LAK on r2SCAN geometries gives an O atom (bonded to 1 In, 2 Ga and 1 Zn; 3.92 Å from the defect) at an O vacancy holding one H (charge -1; as H on metal; the missing O was bonded to 2 In and 2 Zn; nearest metals In at 1.5 Å, In at 2.1 Å, Zn at 2.5 Å, Zn at 2.6 Å and Ga at 3.9 Å) in amorphous InGaZnO4 of low density (5.24 g/cm³) (remark: such values missed their lab check; a learned potential made the glass; metals trap two of the electrons, and in HSE06 such forms are almost never as stable as charge +1) a ¹⁷O NMR quadrupolar coupling parameter C_Q of 2.49 MHz.
r2SCAN meta-GGA gives an O atom (bonded to 1 In, 1 Ga and 1 Zn; to 2 In, 1 Ga and 1 Zn without the defect; 2.92 Å from the defect) at interstitial H (charge -1; as a hydroxyl; nearest metals Zn at 2.3 Å, Ga at 2.4 Å, Ga at 2.4 Å, In at 2.8 Å and In at 2.9 Å) in a-In–Ga–Zn–O with cation ratio In:Ga:Zn = 2:2:1 (remark: such values missed their lab check; a learned potential made the glass; it may ionize in a larger cell; metals trap two of the electrons, and in HSE06 such forms are almost never as stable as charge +1) a ¹⁷O NMR quadrupolar coupling parameter C_Q of 5.08 MHz and an electric-field-gradient (EFG) asymmetry η of 0.26.
LAK on r2SCAN geometries predicts that an O atom (bonded to 3 In and 1 Zn; 3.79 Å from the defect) at interstitial H (charge +1; as a hydroxyl; nearest metals Zn at 2.3 Å, In at 2.7 Å, Zn at 2.7 Å, Zn at 2.8 Å and In at 2.8 Å) in amorphous In-Zn oxide (In:Zn = 1:3) (remark: such values missed their lab check; a learned potential made the glass) has a ¹⁷O NMR quadrupolar coupling parameter C_Q of 4.00 MHz.
LAK on r2SCAN geometries predicts that an O atom (bonded to 4 Zn at 1.96 to 2.24 Å) in a-InZnO (In:Zn = 1:2) (sample 2, generated by quenching, no defect introduced) (remark: such values missed their lab check; a learned potential made the glass) has a ¹⁷O NMR quadrupolar coupling parameter C_Q of -2.78 MHz.
r2SCAN meta-GGA predicts that an O atom (bonded to 2 In and 2 Zn; to 2 In and 1 Zn without the defect; 2.86 Å from the defect) at interstitial H (charge -1; as H on metal; nearest metals In at 2.0 Å, In at 2.0 Å, Zn at 2.8 Å, In at 2.9 Å and In at 3.8 Å) in amorphous In-Zn oxide (In:Zn = 1:1) (remark: such values missed their lab check; a learned potential made the glass; usually not the lowest form at this charge) has a ¹⁷O NMR quadrupolar coupling parameter C_Q of 3.54 MHz and an electric-field-gradient (EFG) asymmetry η of 0.75.